Computed values

compound, space group, functional, K0 [GPa]
NbCu3Te2Se2, #35, r²SCAN+rVV10, 40